Simulation summary

formula, space group, theory, position of the strongest infrared absorption band [cm^-1], integrated molar absorption coefficient of the strongest IR band [km/mol], ΣI_IR [km/mol], maximum polar-mode LO frequency ωLO [cm^-1]
BaCa₃Te₄, P6₃/mmc, r²SCAN+rVV10 and r²SCAN, 157, 1175, 1890, 219
CaBe₂N₂, I4/mcm, DFT (r2SCAN), 969, 3341, 5306, 1152
Sr₂Si₅N₈, Pmn2₁, DFT (r2SCAN), 800, 2612, 18056, 1182
BaNb₂O₄, Pbcm, DFT (r2SCAN), 621, 729, 2989, 680
InAlSeS₂, Cmc2₁, r²SCAN+rVV10 and r²SCAN, 472, 572, 1985, 517
Ca3BiP, Pnma, r²SCAN+rVV10 and r²SCAN, 294, 460, 2375, 345
PtCrSbO₆, P4₂nm, r²SCAN+U and PBEsol+U, 578, 2090, 6579, 788
hexagonal lanthanum(III) chloride, P6₃/m, r²SCAN+rVV10 and r²SCAN, 165, 458, 836, 255
wurtzite-derived cadmium germanium nitride, -, DFT (r2SCAN), 564, 746, 3841, 827
Ba2PrRuO6, C2/m, r²SCAN and HSE06, 506, 2663, 13655, 706
Ca₄SiN₄, P2₁/c, DFT (r2SCAN), 621, 952, 9471, 808
NaNdSe₂, R3̄m, r²SCAN+rVV10 and r²SCAN, 141, 582, 996, 218